compound	symmetry	case	theory	remark	result
orthorhombic GeSi3C3Sn	Amm2	(010) facet, 6.9 Å thin film	r2SCAN	doubtful	average DOS within approximately ±0.2 eV of the Fermi level 0.400 states/eV per atom
Ga5As4Sb	I-4m2	(100) surface, 8.1 Å film	HISS	-	computed lowest direct band-gap energy E_dir 1.668 eV
trigonal TiMo2Si2C5	P3m1	neutral C vacancy defect (Vac_{C}) (site 2 of 5), periodic cell with 40 atoms	PBEsol	-	average DOS within approximately ±0.4 eV of the Fermi level 0.486 states/eV per atom
tetragonal Cr2Pd9Sb	P4/mmm	neutral Sb-on-Pd antisite defect (Sb_{Pd}) (site 1 of 4), 24-atom cell, chemical potentials of the pure elements	MS-PBEl	doubtful: it includes the strain energy of another functional's geometry	formation energy E_f 2.1 eV
IrIn5	Pmma	-	r2SCAN+SOC	-	average DOS within approximately ±0.4 eV of the Fermi level 0.336 states/eV per atom
monoclinic ScBi2S4Cl	C2/m	(010) facet, 7.8 Å thin film	HSE06	-	E_surf 0.4 J m⁻²
tetragonal Al7P2As5	I-4m2	neutral P self-interstitial (P_{i}), periodic cell with 70 atoms	LDA	-	M_tot per cell 1 Bohr magnetons; largest atomic spin magnetic moment 0.529 Bohr magnetons
rhombohedral Hf2Nb2WC5	R3m	Ge-on-C substitution (Ge_{C}) (next to 6 Hf), site fraction 1/20	r2SCAN+SOC	-	average DOS within approximately ±0.4 eV of the Fermi level 0.276 states/eV per atom
tetragonal Hf2CrSi2	P4/mbm	(100) facet, 16.0 Å thin film	LDA	-	workfunction 3.8 eV
orthorhombic YGeBi	Cmcm	(001) facet, 8.3 Å thin film	PBEsol	-	average DOS within approximately ±0.2 eV of the Fermi level 0.525 states/eV per atom
trigonal HfZr3N2	P-3m1	neutral Zr-on-Hf antisite defect (Zr_{Hf}), 36-atom cell, chemical potentials of the pure elements	rMS-RPBEl	doubtful: it includes the strain energy of another functional's geometry	formation energy E_f 0.0 eV
tetragonal TaNbC2	P4/nmm	neutral C vacancy defect (Vac_{C}) (next to 5 Nb and 1 Ta), periodic cell with 32 atoms	r2SCAN	-	average DOS within approximately ±0.4 eV of the Fermi level 0.309 states/eV per atom
trigonal Sc3N2	P-3m1	P-on-N substitution (P_{N}), site fraction 1/14	PET-MAD-S 1.6 (machine-learned potential)	-	substitution energy E_sub 2.6 eV
orthorhombic NbMoSSe3	Pmm2	neutral Se-on-S antisite defect (Se_{S}), periodic cell with 24 atoms	GFN1-xTB (tight binding)	-	average DOS within approximately ±0.4 eV of the Fermi level 0.603 states/eV per atom
MgCu2Zn10	P-1	-	LDA	-	average DOS within approximately ±0.4 eV of the Fermi level 0.267 states/eV per atom
rhombohedral PdAu2Zn2	R-3m	(0001) facet, 9.5 Å thin film	r2SCAN+SOC	doubtful: it includes the strain energy of another functional's geometry	E_surf 1.0 J m⁻²
ScAgTiSeS3	C2/m	-	PET-OMAD-S (machine-learned potential)	-	transverse wave speed cT in a polycrystalline solid 2.189 km/s; Debye temperature from elastic constants 268.7 K
Nb4Pd3PtGe4	Pm	-	r2SCAN	-	transverse wave speed cT in a polycrystalline solid 2.550 km/s; Debye temperature from elastic constants 339.3 K
tetragonal Sc5As4Se	I4/m	(110) facet, 18.1 Å thin film	BEEF-vdW	doubtful: it includes the strain energy of another functional's geometry	E_surf 1.1 J m⁻²
orthorhombic KNbO3	Amm2	C-on-O substitution (C_{O}) (6-fold site), site fraction 1/18	r2SCAN	-	a-axis lattice constant 3.967 angstrom; b-axis lattice constant 5.773 angstrom; c-axis length 5.792 angstrom; ⟨dNN⟩ at the dopant site 2.150 angstrom; change in cell volume per atom 1.928 %
trigonal Sb4AsTe7	P-3m1	-	r2SCAN	-	average DOS within approximately ±0.4 eV of the Fermi level 0.368 states/eV per atom
orthorhombic YTiAu6	Pmm2	neutral Y vacancy defect (Vac_{Y}), 32-atom cell, chemical potentials of the pure elements	MS0	doubtful: it includes the strain energy of another functional's geometry	formation energy E_f 4.5 eV
ScIrGa2	Cmcm	(110) surface, 3.8 Å film	HSE06	doubtful: it includes the strain energy of another functional's geometry	E_surf 1.7 J m⁻²
tetragonal Rb2OsCl4Br2	I4/mmm	(101) facet, 11.6 Å thin film	PBEsol	-	average DOS within approximately ±0.2 eV of the Fermi level 0.637 states/eV per atom; spin polarisation near the Fermi level -99.79 %; largest atomic spin magnetic moment 1.306 Bohr magnetons